DFT results

ErO2H2Cl (P2_1/m), 300 K by r2SCAN+rVV10 → lattice thermal conductivity κ_L in the a direction 5.0 W m-1 K-1, lattice thermal conductivity along [010] 8.2 W m-1 K-1, κ_lat (c axis) 3.3 W m-1 K-1
RuAsTe (P21/c) by DFT-r2SCAN → distance to the convex hull 0.0 meV atom⁻¹, crystal binding energy relative to isolated atoms 4.29 eV/atom, ρ 8.43 g cm⁻³, formation enthalpy with spin-orbit coupling -0.468 eV/atom [measured: density = 8.58 g/cm³ (arsenopyrite type, 298 K, X-ray density)]
CoNa4TeO6 (P2/c) by r2SCAN+U → average on-site force constant of Na 74 N/m, average on-site force constant of Co 159 N/m, average on-site force constant of Te 713 N/m, average on-site force constant of O 195 N/m
Ba2GeTe4 (Ama2) by r2SCAN+rVV10 → average volume per atom 39 A^3/atom
Sr4OF6 (P42/nmc), at 300 K by DFT-r2SCAN → lattice thermal conductivity κ_L in the a direction 5.3 W m-1 K-1, lattice thermal conductivity along [010] 5.3 W m-1 K-1, κ_lat (c axis) 4.9 W m-1 K-1
Lu2Mn2O7 (Fd-3m) by r2SCAN+U → maximum phonon frequency 759 1/cm, average phonon frequency ⟨ω⟩ 379 1/cm, T_D derived from the average phonon frequency 727 K, largest phonon band gap 28 1/cm, zero-point energy (ZPE) 70.5 meV atom⁻¹, constant-volume specific heat capacity at 298 K 0.356 J g⁻¹ K⁻¹
anti-CdI2-type Ti2O (P-3m1) by DFT-r2SCAN → ρ (I ∥ a) at room temperature 28 micro-ohm cm, resistivity parallel to c at room temperature 12 micro-ohm cm
ZrRhCa2O6 (P2_1/c) by DFT-r2SCAN → average phonon frequency ⟨ω⟩ 329 1/cm, T_D derived from the average phonon frequency 631 K, largest phonon band gap 129 1/cm, zero-point energy (ZPE) 61.1 meV atom⁻¹, constant-volume specific heat capacity at 298 K 0.537 J g⁻¹ K⁻¹